Calculated properties

At the HSE06+D3(BJ) level, C9H5F3MoO3 [P1] (at 2 GPa) shows a calculated E_g^dir of 4.227 eV.